Calculated properties

compound & space group & system & method & remark & result \\
\hline
Y$_{2}$Sc$_{2}$CdIn$_{11}$ intermetallic & I4mm, tetragonal & middle pair & DFT-r2SCAN & - & density of states within about 0.4 eV of the Fermi level 0.399 states/eV per atom \\
TaSn intermetallic & P2$_{1}$3, cubic & (001)-oriented surface, 5.4 Å film & rMS-RPBEl & - & theoretical band gap 0.00 eV \\
ordered TiAgCuAl$_{0.5}$Ga$_{0.5}$ & P$\bar{4}$m2, tetragonal & - & TM & doubtful: it includes the strain energy of another functional's geometry & energy of mixing from TiAgCuAl and TiAgCuGa in the F-43m structure -2.228 meV/atom \\
CaMoSiO$_{5}$ & C2/c, monoclinic & - & DFT-HSE06 & - & theoretical widest gap near the Fermi level 1.958 eV; theoretical gap between filled and empty levels 1.174 eV; largest spin moment on one atom 1.216 μB \\